Simulation summary

Calculations on PtSeSO8 [Cm] (under biaxial strain of +1.6% in the (010) plane) with rVV10 yield a lowest optical phonon frequency at Γ (imaginary shown as negative) of 81.15 cm⁻¹. With PET-OMAD-S (machine-learned potential), we obtain for Sr4Zn [I4/mmm] a lowest optical phonon frequency at Γ (imaginary shown as negative) of 42.56 cm⁻¹.